Calculated properties

| Compound | Symmetry | Case | Method | Result |
|---|---|---|---|---|
| Mo3CAs | Cmcm | biaxial ε∥ = +1.5%, (001) plane | r2SCAN | maximum distance from Mo to its first-shell neighbors 2.140 angstrom; strain component in the direction normal to (001) -1.199 % |
| TiSeO | P31 | - | r2SCAN | polycrystalline shear modulus in the Voigt-Reuss-Hill approximation 9.09 GPa; Hill-averaged Young's modulus 23.30 GPa; elastic tensor component C11 28.67 GPa; elastic tensor component C12 13.04 GPa; elastic tensor component C13 10.04 GPa |
| Sc6Zn5In | Cmmm | - | r2SCAN | volumetric mass density 5.126 g/cc; mean nearest-neighbour distance 2.875 angstrom; cell parameter a 4.766 angstrom; b-axis lattice constant 14.31 angstrom; length of lattice vector c 6.758 angstrom; ⟨d⟩ from the In site to its 14 NNs 3.153 angstrom |
| HfMoPtS6 | P3m1 | - | HSE06+D3(BJ) | density of states N(E) averaged over approximately EF ± 0.2 eV 0.095 states/eV per atom |
| HfSn3SSe7 | P3m1 | - | SevenNet-l3i5+D3(BJ) (machine-learned potential) | polycrystalline shear modulus in the Voigt-Reuss-Hill approximation 16.59 GPa; Hill-averaged Young's modulus 42.24 GPa; elastic tensor component C11 91.67 GPa; elastic tensor component C12 34.71 GPa; elastic tensor component C13 14.08 GPa; elastic tensor component C33 27.43 GPa |
| Fe3Pt | Pm-3n | moments aligned in the same direction | AM05 | calculated energy gap 0.00 eV |
| Re3Pt12Cu | P4/mmm | - | r2SCAN | length of lattice vector c 15.65 angstrom; volumetric mass density 20.64 g/cc; mean nearest-neighbour distance 2.736 angstrom |
| VRh3 | Pm-3m | -0.8% biaxial strain in the (001) plane | r²SCAN+rVV10 | calculated energy gap 0.00 eV |